Formula & Space group & Method & Remark & Heat of formation [eV/atom] & expt. \\
\hline
Au2Pd3Sr & P6/mmm, #191 & PET-OMat-S (machine-learned potential) & - & -0.50 & - \\
Hg2SSe3Si & P1, #1 & DFT (r2SCAN) & - & -0.40 & - \\
Cu2NaPSe4 & I-42m, #121 & DFT (r2SCAN) & - & -0.42 & - \\
H2NNa & Pmmn, #59 & PBEsol+D3(BJ) & doubtful: it includes the strain energy of another functional's geometry & -0.45 & H2NNa (Fddd): formation enthalpy -28.4 kcal/mol (298 K) \\
LiBa2TiO6 & Fm-3m & SOGGA & doubtful: a missing or small moment may come from starting with too little spin, or none & -2.23 & - \\
H6InRuTl & P312, #149 & DFT (LDA) & - & -0.12 & - \\
InRh2Zn & Fm-3m, #225 & hybrid DFT (HSE06) & - & -0.65 & - \\
TiTaNb & I4mm & r2SCAN-L & - & 0.06 & - \\
BeMgS4Zn2 & P3m1, #156 & PET-OMat-S (machine-learned potential) & - & -0.97 & - \\
AgGaHf4 & I422, #97 & revTPSS & - & -0.18 & - \\
B2Mo3 & P4/mbm, #127 & DFT (PBEsol) & - & -0.43 & - \\
CoTiZn & Cmcm, #63 & DFT (r2SCAN) & - & -0.25 & - \\
Li2NaTa3O9 & P-3m1 & MACE-MPA-0+D3(BJ) (machine-learned potential) & - & -2.79 & - \\
CSc3 & R-3m, #166 & hybrid DFT (HSE06) & doubtful: it includes the strain energy of another functional's geometry & -0.36 & - \\
SrMgGa2 & R3m & r2SCAN+D3(BJ) & - & -0.28 & - \\
Bi2EuNa3S6 & C2/m, #12 & DFT (PBEsol) & - & -1.06 & - \\
Al4Ca3Zn2 & P-62m, #189 & WC & doubtful: it includes the strain energy of another functional's geometry & -0.28 & - \\
BiIrLaO6 & P312, #149 & r2SCAN+rVV10 & - & -1.79 & - \\
As2Ga3InSb2 & R3m, #160 & DFT (PBEsol) & - & -0.17 & - \\
Hf5Ru3 & P4/mmm & MACE-MPA-0 (machine-learned potential) & - & -0.57 & - \\
AgGaSrZn2 & I4mm, #107 & DFT (r2SCAN) & - & -0.30 & - \\
GeHg2P4Sn & I-4, #82 & r2SCAN+rVV10 & - & 0.00 & - \\
Ga3In3La2Sc4 & I4/mmm, #139 & SG4 & - & -0.54 & - \\
K3YLu2Te6 & C2/m & DFT (r2SCAN) & - & -1.62 & - \\